Relaxed structures from a DFT study of these cases:
- an N vacancy with added Cl near the interface of Al2O3 on Al0.25Ga0.75N(0001)
- an N vacancy near the interface of Al2O3 on Al0.25Ga0.75N(0001)

They can include metastable forms and reference structures, such as a clean host or a free molecule. Learned potentials proposed many of the starting structures, and made any amorphous part.

A periodic cell (Al71ClGa56H4N74O79, charge +2), relaxed in r2SCAN:
285
Lattice="11.4785 0 0 -0.4415 11.47 0 -0.3357 -0.4538 23.5157" pbc="T T T"
N 3.492 0.889 0.024
N 5.579 3.179 0.043
N 8.722 2.402 0.149
N 2.531 4.002 0.129
N 10.946 4.8 0.116
N 7.841 5.499 0.067
N 0.804 10.093 0.066
N 0.358 1.687 0.199
N 4.714 6.293 0.201
N 6.921 8.595 0.187
N 6.537 0.168 0.32
N 1.736 7.083 0.274
N 10.039 7.848 0.332
N 3.947 9.331 0.259
N 9.115 10.924 0.334
Al 5.176 1.461 0.725
Ga 2.183 2.181 0.721
Ga 10.473 3.011 0.738
Ga 7.351 3.723 0.678
Ga 4.325 4.468 0.757
Ga 1.218 5.259 0.795
Ga 9.568 6.004 0.805
Ga 6.54 6.767 0.776
Al 3.486 7.572 0.838
Ga 0.355 8.352 0.843
Ga 2.566 10.626 0.758
Ga 10.956 11.342 0.796
Al 8.286 0.724 0.874
Ga 8.665 9.096 0.898
Al 5.668 9.838 0.852
N 5.172 1.395 2.683
N 2.154 2.171 2.711
N 10.513 2.974 2.699
N 7.402 3.731 2.684
N 4.317 4.496 2.722
N 6.523 6.802 2.737
N 3.398 7.558 2.73
N 5.664 9.893 2.743
N 2.554 10.671 2.732
N 10.948 11.374 2.744
N 8.245 0.687 2.757
N 1.237 5.309 2.754
N 9.611 6.016 2.764
N 0.393 8.306 2.789
N 8.724 9.094 2.819
Al 6.512 0.18 3.32
Al 3.445 0.933 3.329
Ga 0.356 1.7 3.327
Ga 8.735 2.479 3.34
Ga 5.643 3.205 3.294
Ga 2.549 3.989 3.316
Ga 7.833 5.506 3.345
Ga 4.755 6.286 3.34
Ga 3.877 9.358 3.323
Ga 10.949 4.749 3.364
Al 1.682 7.048 3.362
Ga 10.068 7.808 3.367
Ga 6.953 8.581 3.395
Ga 0.801 10.114 3.372
Ga 9.165 10.894 3.379
N 6.541 0.169 5.228
N 3.412 0.897 5.29
N 0.301 1.722 5.299
N 8.784 2.478 5.312
N 5.657 3.231 5.264
N 2.549 3.997 5.282
N 10.931 4.707 5.335
N 7.816 5.549 5.308
N 4.802 6.312 5.309
N 1.668 7.041 5.27
N 10.036 7.84 5.328
N 3.855 9.374 5.285
N 0.818 10.122 5.328
N 9.181 10.841 5.345
N 6.992 8.566 5.357
Ga 5.232 1.445 5.828
Ga -0.084 -0.082 5.943
Ga 8.301 0.681 5.91
Ga 2.067 2.23 5.864
Al 10.501 2.964 5.932
Ga 7.427 3.744 5.9
Ga 4.327 4.51 5.872
Ga 1.22 5.265 5.93
Ga 9.61 6.028 5.899
Al 6.537 6.81 5.895
Ga 3.437 7.572 5.896
Ga 0.343 8.324 5.915
Al 8.739 9.087 5.915
Ga 5.641 9.865 5.901
Al 2.548 10.586 5.86
N 5.21 1.456 7.812
N 4.279 4.488 7.831
N 9.626 6.014 7.849
N 6.542 6.815 7.792
N 8.76 9.102 7.821
N 2.57 10.574 7.789
N -0.037 -0.046 7.923
N 8.299 0.706 7.887
N 2.054 2.247 7.891
N 10.507 2.906 7.856
N 7.448 3.706 7.867
N 1.256 5.229 7.923
N 3.443 7.617 7.863
N 0.351 8.318 7.876
N 5.588 9.884 7.87
Ga 3.412 0.932 8.041
Al 8.756 2.453 8.448
Ga 5.647 3.246 8.423
Ga 7.852 5.535 8.446
Ga 4.774 6.295 8.393
Ga 6.973 8.622 8.431
Ga 6.525 0.189 8.489
Al 0.331 1.695 8.527
Al 2.579 3.986 8.459
Ga 10.909 4.725 8.487
Ga 1.684 7.059 8.477
Ga 10.058 7.791 8.485
Al 3.871 9.361 8.46
Ga 0.805 10.086 8.523
Ga 9.211 10.88 8.483
N 8.771 2.472 10.34
N 4.8 6.252 10.32
N 5.642 3.296 10.375
N 2.652 4.025 10.392
N 7.829 5.565 10.405
N 10.045 7.75 10.438
N 6.945 8.711 10.372
N 3.872 9.361 10.374
N 9.256 10.873 10.437
N 6.513 0.194 10.481
Cl 3.375 0.873 10.512
N 0.282 1.701 10.508
N 10.875 4.705 10.471
N 1.7 7.058 10.463
N 0.833 10.004 10.507
Ga 7.453 3.774 10.911
Ga 1.207 5.271 10.88
Al 4.405 4.564 11.002
Ga 6.52 6.88 10.958
Ga 3.528 7.52 10.961
Ga 8.752 9.105 11.005
Al 5.609 9.894 11.019
Ga 8.368 0.668 11.064
Al 10.419 2.958 11.056
Ga 0.288 8.214 11.143
Ga -0.047 -0.196 11.217
Ga 5.548 1.628 11.234
Ga 1.835 2.526 11.207
Ga 9.541 6.019 11.185
Al 2.487 10.187 11.284
H 8.339 0.68 12.598
O 7.306 3.317 12.728
O 1.159 5.014 12.705
O 6.601 7.361 12.721
O 5.314 9.931 12.748
O 4.743 4.772 12.759
O 3.872 7.49 12.773
O 9.08 8.954 12.821
O 4.746 2.046 12.872
O 10.382 3.002 12.874
O 9 6.099 13.009
O 0.241 7.873 13.039
O -0.231 10.728 13.004
O 2.576 10.681 12.957
O 1.847 2.482 13.056
Al 8.162 7.647 13.568
Al 5.69 3.429 13.686
Al 0.431 3.664 13.743
Al 5.335 8.303 13.721
Al 8.735 2.846 13.773
Al 3.994 6.05 13.812
Al 0.85 6.389 13.802
Al 4.158 10.742 13.899
Al 3.309 2.192 14.038
Al 10.569 9.173 13.984
Al 1.124 11.137 14.237
O 8.692 1.268 14.62
O -0.352 5.313 14.575
O 2.417 6.17 14.654
O 5.56 0.422 14.836
Al 9.338 5.702 14.813
O 6.977 8.568 14.758
O 4.161 3.553 14.862
O 5.119 6.779 14.913
O 4.264 9.302 14.9
O 3.12 0.661 14.956
O 9.631 7.597 14.978
O 0.448 0.795 15.095
O 6.717 2.923 15.09
O 9.035 3.951 15.06
O 0.732 9.618 15.129
O 9.472 10.195 15.124
Al 10.168 0.447 15.285
O 0.868 3.361 15.435
Al 7.066 1.086 15.467
O 7.529 5.853 15.512
Al 8.003 9.552 15.867
Al 6.522 7.236 16.027
Al 7.508 4.15 16.208
Al 4.545 0.765 16.395
Al -0.11 4.754 16.366
Al 2.365 6.368 16.43
O 7.275 11.022 16.436
Al 0.55 1.939 16.588
Al 4.351 3.878 16.618
Al 4.042 9.036 16.597
O 2.527 8.111 16.737
O 10.3 1.308 16.79
O 9.754 5.691 16.803
O 0.726 6.201 16.819
Al 0.987 9.098 16.791
Al 9.663 7.473 16.927
O 7.996 8.158 16.975
O 6.17 1.363 17.06
O 3.81 2.269 17.124
O 5.935 4.437 17.237
O 5.321 7.94 17.232
O 3.255 5.121 17.295
O 10.797 8.796 17.308
O 3.966 10.675 17.312
O -0.199 3.425 17.575
O 8.495 3.718 17.681
Al 7.17 0.305 17.968
O 1.52 1.327 18.002
Al 9.611 2.4 17.981
O 1.569 9.809 18.364
Al 9.078 5.26 18.58
O 8.491 1.127 18.677
Al 3.259 2.235 18.817
O 9.726 7.107 18.857
Al 5.071 7.582 18.959
Al 10.279 9.229 18.985
Al 1.527 -0.082 19.111
Al 5.888 4.552 19.073
O 5.903 10.715 19.107
O 2.104 3.596 19.216
O 8.678 10.03 19.204
Al 4.091 10.577 19.242
O -0.63 10.936 19.187
Al 2.919 5.226 19.261
O 4.641 5.921 19.31
O 1.677 6.565 19.343
O 3.745 8.737 19.256
Al 0.28 3.372 19.361
O 3.4 0.53 19.477
O 10.566 2.068 19.497
O 4.781 3.19 19.518
O 10.642 4.85 19.51
Al 1.946 8.369 19.529
Al 9.852 0.401 19.581
O 7.525 5.135 19.58
Al -0.185 6.583 19.709
Al 7.11 9.607 19.733
O 6.504 8.012 19.809
O 0.116 8.434 19.953
O 1.584 -0.345 21.026
O 6.706 1.987 21.215
O 0.544 3.533 21.232
O 3.033 5.046 21.18
O 3.982 10.531 21.2
O 9.293 0.528 21.301
O 2.047 8.583 21.347
O 3.401 2.207 21.433
Al 5.22 2.846 21.413
O 5.786 4.673 21.411
O 8.926 3.768 21.472
Al 7.585 5.049 21.516
O 10.816 6.296 21.468
O 7.231 9.678 21.503
Al 3.179 0.38 21.557
O 8.017 6.843 21.609
O 4.82 7.56 21.594
O 10.018 9.2 21.621
Al 0.472 9.518 21.631
Al 10.584 4.47 21.715
Al 8.325 2.038 21.765
Al 2.235 3.558 21.762
Al 4.465 5.814 21.848
Al 6.623 7.993 21.756
Al 3.667 8.921 21.909
Al 9.623 7.464 22.021
Al 8.743 10.396 22.031
H 0.02 1.212 22.692
H 6.229 -0.301 22.809
H 1.365 6.651 22.768

A periodic cell (Al71ClGa56H4N74O79), relaxed in r2SCAN:
285
Lattice="11.4785 0 0 -0.4415 11.47 0 -0.3357 -0.4538 23.5157" pbc="T T T"
N 3.491 0.89 0.011
N 5.58 3.181 0.029
N 8.721 2.404 0.135
N 2.529 4.003 0.118
N 10.945 4.806 0.097
N 7.841 5.502 0.055
N 0.801 10.098 0.051
N 0.356 1.689 0.182
N 4.714 6.298 0.181
N 6.921 8.6 0.176
N 3.949 9.337 0.245
N 6.537 0.171 0.306
N 1.736 7.088 0.258
N 10.038 7.853 0.318
N 9.112 10.925 0.322
Al 5.175 1.463 0.716
Ga 2.181 2.183 0.713
Ga 10.473 3.015 0.726
Ga 7.351 3.725 0.671
Ga 4.324 4.473 0.745
Ga 1.216 5.263 0.784
Ga 9.57 6.008 0.795
Ga 6.538 6.77 0.767
Al 3.487 7.577 0.824
Ga 0.355 8.357 0.834
Al 5.667 9.842 0.846
Ga 2.565 10.629 0.75
Ga 10.954 11.345 0.789
Al 8.285 0.727 0.867
Ga 8.666 9.098 0.892
N 8.244 0.688 2.745
N 5.173 1.395 2.665
N 2.154 2.17 2.69
N 10.514 2.975 2.68
N 7.404 3.732 2.667
N 4.319 4.497 2.702
N 1.236 5.311 2.735
N 9.612 6.018 2.748
N 6.524 6.804 2.721
N 3.398 7.561 2.711
N 5.664 9.894 2.731
N 2.553 10.671 2.716
N 10.947 11.375 2.731
N 0.394 8.31 2.774
N 8.724 9.097 2.808
Al 6.511 0.182 3.318
Al 3.444 0.935 3.324
Ga 0.358 1.702 3.327
Ga 8.738 2.481 3.338
Ga 5.645 3.205 3.288
Ga 2.55 3.988 3.309
Ga 7.833 5.507 3.34
Ga 4.754 6.288 3.333
Ga 3.875 9.36 3.323
Ga 10.95 4.75 3.359
Al 1.683 7.049 3.354
Ga 10.07 7.809 3.365
Ga 6.953 8.582 3.393
Ga 0.801 10.116 3.374
Ga 9.166 10.896 3.382
N 6.542 0.168 5.218
N 5.663 3.226 5.242
N 1.669 7.042 5.249
N 3.414 0.897 5.263
N 0.304 1.723 5.282
N 8.788 2.477 5.298
N 2.551 3.993 5.256
N 10.93 4.704 5.315
N 7.817 5.549 5.293
N 4.802 6.315 5.288
N 10.038 7.84 5.314
N 6.992 8.565 5.345
N 3.853 9.375 5.275
N 0.82 10.124 5.32
N 9.183 10.841 5.339
Ga 5.226 1.444 5.832
Ga 8.3 0.683 5.916
Ga 2.071 2.23 5.884
Al 10.508 2.961 5.937
Ga 7.428 3.741 5.901
Ga 4.328 4.506 5.864
Ga 1.225 5.261 5.929
Ga 9.614 6.026 5.9
Al 6.535 6.806 5.894
Ga 3.433 7.569 5.9
Ga 0.348 8.321 5.92
Al 8.74 9.085 5.916
Ga 5.639 9.866 5.904
Al 2.551 10.596 5.866
Ga -0.079 -0.074 5.957
N 5.216 1.456 7.797
N 10.513 2.901 7.843
N 4.296 4.483 7.792
N 9.629 6.014 7.838
N 6.542 6.808 7.78
N 8.756 9.094 7.811
N 2.574 10.576 7.781
N -0.037 -0.042 7.921
N 8.297 0.707 7.881
N 2.057 2.247 7.867
N 7.458 3.704 7.855
N 1.256 5.225 7.883
N 3.44 7.611 7.851
N 0.352 8.312 7.867
N 5.587 9.881 7.863
Ga 3.413 0.941 8.098
Ga 5.649 3.251 8.425
Ga 7.858 5.533 8.45
Ga 4.767 6.281 8.401
Ga 6.968 8.612 8.432
Ga 6.521 0.19 8.498
Al 8.769 2.455 8.456
Al 2.592 3.99 8.511
Ga 10.924 4.721 8.487
Ga 1.681 7.037 8.5
Ga 10.061 7.788 8.491
Al 3.865 9.353 8.464
Ga 0.805 10.083 8.523
Ga 9.209 10.876 8.483
Al 0.349 1.705 8.59
N 8.769 2.479 10.343
N 2.719 4.107 10.325
N 4.816 6.269 10.314
N 5.662 3.306 10.369
N 10.881 4.705 10.444
N 7.844 5.568 10.402
N 10.04 7.75 10.441
N 6.926 8.692 10.366
N 3.865 9.351 10.368
N 9.199 10.83 10.421
N 6.502 0.191 10.487
Cl 3.379 0.925 10.461
N 0.193 1.662 10.507
N 1.683 7.038 10.461
N 0.824 9.989 10.492
Ga 7.458 3.775 10.913
Ga 1.285 5.148 10.87
Ga 6.512 6.862 10.948
Al 10.452 2.967 11.038
Al 4.361 4.559 10.974
Ga 3.502 7.498 10.964
Ga 8.72 9.075 11.003
Al 5.596 9.881 11.013
Ga 8.36 0.675 11.054
Ga 0.301 8.196 11.138
Ga 5.492 1.633 11.203
Ga 9.574 6.001 11.174
Ga -0.55 11.204 11.201
Al 2.488 10.233 11.252
Ga 1.45 1.537 12.056
H 8.359 0.693 12.589
O 7.365 3.37 12.749
O 4.773 4.775 12.736
O 1.001 5.201 12.674
O 6.558 7.303 12.725
O 5.331 9.876 12.747
O 3.833 7.431 12.79
O 8.98 8.922 12.827
O 4.801 2.065 12.893
O 10.429 3.056 12.882
O 9.002 6.091 13.015
O 2.617 10.51 12.971
O -0.393 10.603 13.008
O 0.188 7.939 13.053
O 1.958 2.958 13.195
Al 8.099 7.603 13.56
Al 5.738 3.467 13.66
Al 5.289 8.246 13.708
Al 8.795 2.869 13.766
Al 0.454 3.834 13.766
Al 3.963 5.977 13.827
Al 0.83 6.497 13.808
Al 4.17 10.696 13.884
Al 3.346 2.283 14.027
Al 10.481 9.154 13.964
Al 1.08 11.158 14.077
O 8.705 1.286 14.617
O -0.341 5.419 14.651
O 2.374 6.165 14.691
O 5.589 0.373 14.816
Al 9.338 5.72 14.806
O 6.941 8.528 14.767
O 3.16 0.727 14.92
O 4.217 3.647 14.87
O 5.085 6.732 14.929
O 4.267 9.267 14.906
O 0.43 0.81 15.049
O 9.599 7.603 14.999
O 6.729 2.929 15.098
O 9.067 3.964 15.08
O 0.75 9.688 15.131
O 9.434 10.18 15.146
Al 10.168 0.43 15.267
Al 7.065 1.092 15.44
O 0.757 3.404 15.478
O 7.525 5.848 15.503
Al 7.959 9.536 15.859
Al 6.486 7.209 16.021
Al 7.523 4.148 16.207
Al 4.523 0.769 16.332
Al -0.154 4.751 16.407
O 7.257 11.019 16.43
Al 2.324 6.352 16.464
Al 0.525 1.939 16.552
Al 4.378 3.906 16.621
Al 4.014 9.023 16.59
O 10.297 1.275 16.794
O 9.722 5.708 16.847
O 2.487 8.106 16.757
Al 0.983 9.164 16.772
Al 9.637 7.492 16.929
O 6.148 1.365 17.034
O 0.724 6.125 16.977
O 7.967 8.16 16.995
O 3.811 2.294 17.1
O 5.295 7.928 17.234
O 5.954 4.462 17.256
O 3.274 5.136 17.323
O 10.806 8.79 17.308
O 3.947 10.679 17.289
O -0.255 3.409 17.612
O 8.487 3.708 17.695
Al 7.148 0.314 17.942
O 1.51 1.341 17.985
Al 9.61 2.387 17.977
O 1.572 9.834 18.368
Al 9.071 5.259 18.588
O 8.475 1.118 18.669
Al 3.239 2.242 18.777
O 9.726 7.136 18.885
Al 5.063 7.587 18.959
Al 10.273 9.214 18.984
Al 1.512 -0.065 19.103
Al 5.888 4.56 19.084
O 5.889 10.72 19.09
O 2.089 3.597 19.215
O 8.674 10.028 19.209
Al 4.073 10.591 19.208
O -0.637 10.929 19.184
Al 2.919 5.223 19.259
O 4.643 5.93 19.342
O 3.743 8.749 19.251
Al 0.264 3.359 19.365
O 1.698 6.576 19.388
O 3.39 0.548 19.464
O 10.549 2.051 19.517
O 4.769 3.201 19.513
O 10.63 4.852 19.539
Al 1.947 8.383 19.518
Al 9.835 0.386 19.569
O 7.526 5.143 19.59
Al -0.17 6.588 19.696
Al 7.098 9.616 19.718
O 6.5 8.018 19.802
O 0.126 8.445 19.952
O 1.575 -0.326 21.019
O 6.702 1.993 21.201
O 0.539 3.523 21.232
O 3.033 5.037 21.18
O 3.98 10.547 21.184
O 9.277 0.524 21.293
O 2.051 8.608 21.34
O 3.402 2.209 21.436
Al 5.213 2.849 21.406
O 5.788 4.673 21.405
Al 3.177 0.388 21.545
O 8.922 3.771 21.467
Al 7.585 5.052 21.519
O 10.83 6.31 21.466
O 7.219 9.685 21.491
O 8.017 6.85 21.603
O 4.818 7.571 21.586
O 10.013 9.205 21.608
Al 0.472 9.528 21.617
Al 10.583 4.481 21.692
Al 6.622 7.999 21.747
Al 8.323 2.04 21.753
Al 2.232 3.554 21.755
Al 4.464 5.82 21.826
Al 3.67 8.938 21.897
Al 9.626 7.469 22.007
Al 8.735 10.395 22.021
H 0.02 1.212 22.676
H 6.23 -0.299 22.795
H 1.361 6.656 22.752

A periodic cell (Al71ClGa56H4N74O79, charge +2), relaxed in HSE06:
285
Lattice="11.4785 0 0 -0.4415 11.47 0 -0.3357 -0.4538 23.5157" pbc="T T T"
N 3.487 0.887 0.024
N 5.573 3.178 0.049
N 2.526 3.998 0.126
N 10.943 4.797 0.118
N 7.835 5.497 0.071
N 0.8 10.091 0.069
N 0.355 1.685 0.207
N 8.719 2.4 0.155
N 4.708 6.291 0.204
N 6.916 8.593 0.189
N 6.531 0.165 0.325
N 1.73 7.082 0.279
N 10.034 7.846 0.332
N 3.941 9.329 0.258
N 9.111 10.922 0.333
Al 5.17 1.459 0.726
Ga 2.18 2.18 0.722
Ga 10.47 3.009 0.742
Ga 7.346 3.72 0.679
Ga 4.318 4.467 0.758
Ga 1.215 5.257 0.795
Ga 9.565 6.002 0.802
Ga 6.534 6.766 0.775
Al 3.482 7.571 0.84
Ga 0.35 8.35 0.845
Ga 2.563 10.625 0.758
Ga 10.952 11.34 0.798
Al 8.281 0.721 0.876
Ga 8.66 9.095 0.896
Al 5.662 9.836 0.854
N 5.167 1.394 2.685
N 2.15 2.17 2.712
N 10.508 2.973 2.702
N 7.397 3.729 2.685
N 4.312 4.495 2.722
N 6.518 6.8 2.737
N 3.394 7.557 2.732
N 5.658 9.889 2.743
N 2.549 10.669 2.732
N 10.942 11.371 2.746
N 8.241 0.685 2.759
N 1.232 5.306 2.753
N 9.606 6.014 2.762
N 0.388 8.306 2.79
N 8.72 9.092 2.818
Al 6.507 0.177 3.316
Al 3.439 0.931 3.329
Ga 0.351 1.698 3.327
Ga 8.73 2.478 3.339
Ga 5.638 3.204 3.293
Ga 2.546 3.988 3.317
Ga 7.828 5.505 3.343
Ga 4.751 6.285 3.338
Ga 3.871 9.359 3.322
Ga 10.944 4.749 3.364
Al 1.676 7.046 3.361
Ga 10.063 7.806 3.366
Ga 6.95 8.578 3.394
Ga 0.797 10.113 3.373
Ga 9.16 10.89 3.379
N 6.537 0.167 5.226
N 3.406 0.897 5.293
N 0.296 1.721 5.298
N 8.778 2.477 5.311
N 5.651 3.23 5.262
N 2.544 3.996 5.282
N 10.926 4.707 5.334
N 7.812 5.548 5.306
N 4.796 6.311 5.308
N 1.664 7.039 5.27
N 10.032 7.838 5.327
N 3.851 9.373 5.284
N 0.813 10.122 5.327
N 9.178 10.84 5.345
N 6.987 8.565 5.355
Ga 5.229 1.443 5.823
Ga 11.391 -0.082 5.943
Ga 8.297 0.679 5.907
Ga 2.06 2.231 5.862
Al 10.496 2.963 5.928
Ga 7.421 3.743 5.897
Ga 4.322 4.508 5.87
Ga 1.215 5.263 5.928
Ga 9.604 6.028 5.897
Al 6.533 6.808 5.893
Ga 3.432 7.572 5.894
Ga 0.338 8.324 5.913
Al 8.735 9.086 5.913
Ga 5.636 9.864 5.897
Al 2.543 10.584 5.856
N 5.205 1.455 7.807
N 4.274 4.486 7.829
N 9.622 6.013 7.847
N 6.537 6.813 7.79
N 8.755 9.102 7.82
N 2.566 10.574 7.785
N -0.04 -0.046 7.921
N 8.293 0.705 7.883
N 2.05 2.245 7.887
N 10.503 2.906 7.852
N 7.441 3.707 7.863
N 1.251 5.229 7.92
N 3.439 7.615 7.86
N 0.347 8.318 7.874
N 5.584 9.884 7.865
Ga 3.408 0.931 8.03
Al 8.751 2.454 8.438
Ga 5.64 3.244 8.418
Ga 7.848 5.534 8.442
Ga 4.77 6.293 8.389
Ga 6.967 8.622 8.425
Ga 6.519 0.188 8.485
Al 0.326 1.696 8.525
Al 2.573 3.985 8.456
Ga 10.904 4.723 8.483
Ga 1.68 7.059 8.474
Ga 10.054 7.791 8.48
Al 3.867 9.36 8.452
Ga 0.803 10.085 8.519
Ga 9.207 10.882 8.479
N 8.765 2.477 10.329
N 4.797 6.25 10.317
N 5.636 3.293 10.37
N 2.644 4.023 10.39
N 7.823 5.565 10.4
N 10.041 7.75 10.433
N 6.941 8.712 10.366
N 3.867 9.36 10.367
N 9.253 10.873 10.435
N 6.508 0.195 10.477
Cl 3.368 0.871 10.505
N 0.279 1.701 10.508
N 10.87 4.707 10.465
N 1.696 7.056 10.46
N 0.829 10.001 10.504
Ga 7.446 3.774 10.905
Ga 1.202 5.271 10.876
Ga 8.365 0.674 11.048
Al 10.413 2.96 11.048
Al 4.399 4.561 10.999
Ga 6.516 6.882 10.954
Ga 3.525 7.519 10.953
Ga 8.748 9.105 10.999
Al 5.603 9.894 11.013
Ga 0.284 8.212 11.14
Ga -0.049 -0.198 11.213
Ga 5.541 1.627 11.226
Ga 1.83 2.526 11.21
Ga 9.534 6.02 11.179
Al 2.484 10.186 11.278
H 8.339 0.712 12.588
O 7.295 3.313 12.72
O 1.145 5.01 12.7
O 6.603 7.372 12.713
O 5.302 9.934 12.741
O 4.731 4.763 12.761
O 3.877 7.49 12.762
O 9.083 8.951 12.815
O 4.743 2.037 12.864
O 10.372 3.002 12.866
O 2.571 10.677 12.95
O 8.995 6.104 13.005
O 0.24 7.867 13.036
O -0.229 10.726 13
O 1.848 2.485 13.056
Al 8.162 7.649 13.564
Al 5.683 3.416 13.683
Al 0.415 3.664 13.738
Al 5.335 8.307 13.713
Al 8.72 2.842 13.769
Al 3.999 6.059 13.801
Al 0.846 6.383 13.8
Al 4.147 10.741 13.898
Al 3.311 2.177 14.031
Al 10.569 9.171 13.978
Al 1.118 11.126 14.237
O 8.693 1.264 14.615
O -0.36 5.312 14.568
O 2.42 6.165 14.642
O 5.557 0.418 14.833
Al 9.33 5.703 14.809
O 6.979 8.568 14.751
O 3.123 0.645 14.944
O 4.167 3.525 14.865
O 5.121 6.787 14.902
O 4.265 9.302 14.896
O 9.024 3.955 15.048
O 9.62 7.597 14.976
O 0.449 0.783 15.103
O 6.724 2.916 15.081
O 0.725 9.608 15.128
O 9.475 10.195 15.116
Al 10.168 0.445 15.284
O 0.837 3.353 15.429
Al 7.067 1.078 15.46
O 7.524 5.852 15.521
Al 8.011 9.545 15.855
Al 6.522 7.241 16.018
Al 7.509 4.148 16.204
Al 4.551 0.754 16.392
Al -0.119 4.748 16.358
Al 2.366 6.355 16.42
O 7.282 11.015 16.423
Al 0.542 1.936 16.59
Al 4.352 3.86 16.621
Al 4.039 9.028 16.591
O 2.524 8.101 16.727
O 10.298 1.311 16.784
O 9.752 5.684 16.796
O 0.727 6.192 16.798
Al 0.981 9.079 16.786
Al 9.653 7.464 16.927
O 7.992 8.159 16.968
O 6.176 1.347 17.05
O 3.813 2.252 17.129
O 5.934 4.418 17.237
O 5.317 7.934 17.229
O 3.254 5.108 17.288
O 10.791 8.783 17.309
O 3.965 10.666 17.31
O -0.199 3.424 17.577
O 8.498 3.716 17.676
Al 7.175 0.289 17.955
O 1.514 1.328 18.009
Al 9.61 2.397 17.978
O 1.557 9.797 18.359
Al 9.076 5.25 18.581
O 8.493 1.115 18.667
Al 3.254 2.229 18.82
O 9.72 7.088 18.849
Al 5.065 7.581 18.957
Al 10.284 9.234 18.982
Al 1.526 -0.089 19.108
Al 5.883 4.547 19.072
O 5.904 10.707 19.099
O 2.102 3.591 19.222
O 8.681 10.022 19.216
Al 4.088 10.569 19.238
O -0.633 10.937 19.187
Al 2.917 5.22 19.26
O 4.637 5.918 19.303
O 1.668 6.56 19.339
O 3.736 8.732 19.253
Al 0.277 3.367 19.361
O 3.395 0.52 19.473
O 10.558 2.067 19.495
O 4.775 3.191 19.521
O 10.637 4.842 19.513
Al 1.937 8.363 19.528
Al 9.848 0.4 19.582
O 7.521 5.121 19.582
Al -0.195 6.575 19.708
Al 7.109 9.604 19.737
O 6.49 8.015 19.814
O 0.106 8.426 19.954
O 1.582 -0.353 21.022
O 6.702 1.998 21.224
O 0.54 3.531 21.231
O 3.032 5.042 21.178
O 3.975 10.525 21.195
O 9.283 0.527 21.3
O 2.039 8.579 21.344
O 3.398 2.2 21.431
Al 5.214 2.849 21.417
O 5.78 4.674 21.415
O 8.922 3.766 21.48
Al 7.579 5.043 21.519
O 10.803 6.291 21.465
O 7.23 9.672 21.504
Al 3.175 0.372 21.554
O 8.008 6.84 21.611
O 4.813 7.557 21.597
O 10.018 9.197 21.628
Al 0.469 9.515 21.634
Al 10.579 4.466 21.715
Al 8.319 2.038 21.773
Al 2.234 3.554 21.756
Al 6.616 7.99 21.759
Al 4.46 5.811 21.851
Al 3.659 8.917 21.906
Al 9.615 7.461 22.021
Al 8.74 10.393 22.029
H 0.016 1.212 22.702
H 6.224 -0.305 22.816
H 1.365 6.653 22.776
